Computed values

| Crystal | Space group | Case | Method | Calculated Eg [eV] |
|---|---|---|---|---|
| Nb3Al8 | C2/m | (1 0 0) surface plane, film 9.2 angstroms in thickness | DFT-r2SCAN | 0.00 |